1. Cs6Pt5(11-20) slab (space group R-3): r²SCAN surface energy 0.24 J/m2
2. CuMg4O5(130) slab (space group Pnnm): r2SCAN+U surface energy 1.09 J/m2
3. Ra7Ba25O32(10-11) slab (space group R-3m): r²SCAN surface energy 0.39 J/m2
4. CsTi2TaS6 (space group P63/mcm), (11-24) surface: r²SCAN surface energy 0.32 J/m2